Simulation summary

Compound  Space group  System  Theory  Remark  Ionization potential [eV]
CsMo3S3  P63/m, no. 176  (0001) surface, 4.4 Å film  DFT (LDA)  -  4.00
PbSe6Sn5  C2/m, no. 12  (010) surface, 12.7 Å film  hybrid DFT (HSE06)  -  4.92
ordered Hf0.5Zr0.5O2  Pc, no. 7  (010) surface, 5.0 Å film  PBE0@PBE  -  8.78
SiTe4Tl2Zn  I-42m, no. 121  (100) surface, 8.3 Å film  vdW-DF2  -  5.63
RhSbS3  -  sheet  HISS  -  5.91
AsBaCaF  -  film, in (101) orientation,, about 8 Å thick (on the ordered crystal's own axes), with Cd for the outermost Ca  hybrid DFT (HSE06)  -  4.39
tin ditelluride  Pa-3, no. 205  (110) surface, 7.9 Å film  DFT-PBEsol  doubtful: the cells may differ in a second way, such as a distortion that only some of them made, so their differences needn't come from the stated change  4.40
ordered Hg0.5Zn0.5Se0.5Te0.5  Pmn21, no. 31  (100) surface, 6.4 Å film  DFT (LDA)  -  5.35
InSeO3F  P-1  (001) surface, 19.6 Å film  sX-LDA  -  8.16
B2PSb  R3m, no. 160  (11-20) surface, 6.9 Å film  DFT (r2SCAN)  -  5.23
AlBiTe3  P21/m, no. 11  (001) surface, 21.4 Å film  r2SCAN+D3(BJ)-ATM  -  4.24
Br2CdCl2Rb2  I4/mmm, no. 139  (001) surface, 8.4 Å film  DFT (LDA)  -  6.05
CsPSSe2  Immm, no. 71  (110) surface, 5.7 Å film  DFT (r2SCAN)  -  5.16
AsGa4NP2  Cm, no. 8  (010) surface, 7.4 Å film  r2SCAN+D4  -  5.62
MgN2Zr  I41/amd, no. 141  (101) surface, 8.0 Å film  r2SCAN+SOC  -  4.48
Si2CSn  Fmm2  (100) surface, 5.5 Å film  DFT-PBEsol  -  4.78